crystal  space group  system  measured  functional  remark  result
NiPtCd2Al8  P2/m  -  -  DFT-LDA  -  density of states N(E) averaged over approximately EF ± 0.4 eV 0.311 states/eV per atom
MoReS4  P-3m1  at 2 GPa  -  DFT-LDA  doubtful  density of states N(E) averaged over approximately EF ± 0.4 eV 0.444 states/eV per atom
TaNb2Ru9  Cmmm  -0.8% biaxial strain in the (100) plane  -  DFT (PBEsol)  -  density of states N(E) averaged over approximately EF ± 0.4 eV 1.097 states/eV per atom; strain-induced change in total energy 3.664 meV per atom; average in-plane normal stress (+ tensile, − compressive) -4.771 GPa
HfV3Nb2N6  P3m1  -  -  r²SCAN+SOC  -  density of states N(E) averaged over approximately EF ± 0.4 eV 0.621 states/eV per atom
CdCo5O6  P3m1  at 8 GPa  -  vdW-DF-C09  -  density of states N(E) averaged over approximately EF ± 0.4 eV 0.997 states/eV per atom; electron spin polarization in an energy window around EF -57.29 %; highest spin moment of any atom 2.436 Bohr magnetons
Fe2CoPt  Pmm2  -0.8% biaxial strain in the (001) plane  -  PBE+rVV10L  -  density of states N(E) averaged over approximately EF ± 0.4 eV 0.742 states/eV per atom; electron spin polarization in an energy window around EF -50.61 %; highest spin moment of any atom 2.862 Bohr magnetons
AgInFe4O8  F-43m  -  -  DFT (PBEsol)  not the ground state; doubtful: the average over energy may be far from the value at the Fermi level itself, and can even change the other way  density of states N(E) averaged over approximately EF ± 0.4 eV 0.861 states/eV per atom; electron spin polarization in an energy window around EF -4.05 %
Hf8Si7Ge  C2/m  -  -  DFT (PBE)  -  density of states N(E) averaged over approximately EF ± 0.4 eV 0.450 states/eV per atom
LiCuZr4Sb6  I-42m  -2% uniaxial strain along [110]  -  vdW-DF-cx  -  density of states N(E) averaged over approximately EF ± 0.4 eV 0.554 states/eV per atom; uniaxial normal stress (compression negative) -1.485 GPa
Hf3TiNb2N6  C2/m  -  -  TPSS  -  density of states N(E) averaged over approximately EF ± 0.4 eV 0.355 states/eV per atom
V3Al2N  P4132  -  -  LAK  -  density of states N(E) averaged over approximately EF ± 0.4 eV 0.522 states/eV per atom
V2RuCoGe2  Pmn21  -  -  DFT-LDA  -  density of states N(E) averaged over approximately EF ± 0.4 eV 1.018 states/eV per atom
SnGeGaSb3Te8  Pm  -  -  WC  -  density of states N(E) averaged over approximately EF ± 0.4 eV 0.356 states/eV per atom
GeSi11C2  R3m  -2.4% biaxial strain in the (0001) plane  -  DFT (PBEsol)  -  density of states N(E) averaged over approximately EF ± 0.4 eV 0.156 states/eV per atom; strain-induced change in total energy 11.11 meV per atom; average in-plane normal stress (+ tensile, − compressive) -4.065 GPa
Cd2Sn2S2TeSe  Pmm2  -  -  DFT (PBE)  -  density of states N(E) averaged over approximately EF ± 0.4 eV 0.192 states/eV per atom
Fe  Im-3m  spins alternating (110) planes  Fe (Im-3m): ordered moment = 2.2 μB (for Fe, polarized neutron diffraction)  DFT (PBEsol)  doubtful: the cells may differ in a second way, such as a distortion that only some of them made, so their differences needn't come from the stated change  density of states N(E) averaged over approximately EF ± 0.4 eV 1.392 states/eV per atom; highest spin moment of any atom 0.888 Bohr magnetons
skutterudite LaRu4P12  -  -  -  WC  -  density of states N(E) averaged over approximately EF ± 0.4 eV 0.215 states/eV per atom
LaRh3  R-3m  at 6 GPa  -  DFT (PBEsol)  -  density of states N(E) averaged over approximately EF ± 0.4 eV 0.912 states/eV per atom
YFeNi4O8  F-43m  -  -  PBE+rVV10L  -  density of states N(E) averaged over approximately EF ± 0.4 eV 0.408 states/eV per atom; electron spin polarization in an energy window around EF 84.86 %; highest spin moment of any atom 3.515 Bohr magnetons
RuTa3O8  R-3  -  -  vdW-DF2  doubtful: the average over energy may be far from the value at the Fermi level itself, and can even change the other way  density of states N(E) averaged over approximately EF ± 0.4 eV 0.469 states/eV per atom
MoAl12  Im-3  +1.5% shear strain between [110] and [001]  -  DFT (PBEsol)  -  density of states N(E) averaged over approximately EF ± 0.4 eV 0.321 states/eV per atom; strain-induced change in total energy 0.584 meV per atom; shear component of the stress tensor 0.807 GPa
Mo3AlC2 MAX phase  -  -  -  DFT (PBEsol)  -  density of states N(E) averaged over approximately EF ± 0.4 eV 0.714 states/eV per atom
NbSnBi  Cc  -  -  SCAN  -  density of states N(E) averaged over approximately EF ± 0.4 eV 0.403 states/eV per atom
MnSeTe  P21/c  +2.4% uniaxial strain along [001]  -  LAK  -  density of states N(E) averaged over approximately EF ± 0.4 eV 0.504 states/eV per atom; electron spin polarization in an energy window around EF 10.90 %; highest spin moment of any atom 3.994 Bohr magnetons
WMo3STe7  Pm  +4.5% shear strain between [010] and [001]  -  optB88-vdW  -  density of states N(E) averaged over approximately EF ± 0.4 eV 0.340 states/eV per atom; strain-induced change in total energy 2.534 meV per atom; shear component of the stress tensor 0.653 GPa
Hf5SnN6  C2/m  -  -  SCAN  -  density of states N(E) averaged over approximately EF ± 0.4 eV 0.268 states/eV per atom
K2ScTa2O8  P4/mmm  -  -  r2SCAN meta-GGA  -  density of states N(E) averaged over approximately EF ± 0.4 eV 0.351 states/eV per atom
Fe3PtPdNi  Amm2  +1.6% uniaxial strain along [100]  -  DFT (PBE)  -  density of states N(E) averaged over approximately EF ± 0.4 eV 0.809 states/eV per atom; electron spin polarization in an energy window around EF -54.96 %; highest spin moment of any atom 2.932 Bohr magnetons; strain-induced change in total energy 2.391 meV per atom; uniaxial normal stress (compression negative) 3.804 GPa
KCo2Ga9  P6/mmm  -  -  LAK  -  density of states N(E) averaged over approximately EF ± 0.4 eV 0.219 states/eV per atom
Hf3NbO8  Pm-3m  at 4.5 GPa  -  DFT (PBEsol)  doubtful: the average over energy may be far from the value at the Fermi level itself, and can even change the other way  density of states N(E) averaged over approximately EF ± 0.4 eV 0.324 states/eV per atom
Ru2CoNiSi8  P2/m  -  -  r2SCAN meta-GGA  -  density of states N(E) averaged over approximately EF ± 0.4 eV 0.350 states/eV per atom
MoAsI  Pnma  -  -  r²SCAN+rVV10  -  density of states N(E) averaged over approximately EF ± 0.4 eV 0.546 states/eV per atom